Simulation summary

1. CrTaAs2 in P-3m1: HSE formation energy -0.48 eV per atom